Simulation summary

monoclinic As2Se3, Ge at the As position (GeAs), on the 4e site with 3 Se neighbours at a mean 2.42 Å by HSE -> closest germanium–selenium distance, charge state +1 2.35 Å, off-centre displacement of the Ge atom at charge +1 0.53 Å, closest germanium–selenium distance, charge state -1 2.50 Å, off-centre displacement of the Ge atom at charge -1 0.15 Å
wurtzite CdSe [P63mc, No. 186], Ge at the Se position (GeSe) by r²SCAN+rVV10 -> closest germanium–selenium distance, charge state +4 2.56 Å, off-centre displacement of the Ge atom at charge +4 2.19 Å, closest germanium–cadmium distance, charge state +2 2.51 Å, off-centre displacement of the Ge atom at charge +2 1.92 Å, closest germanium–cadmium distance, charge state -1 2.52 Å, off-centre displacement of the Ge atom at charge -1 0.09 Å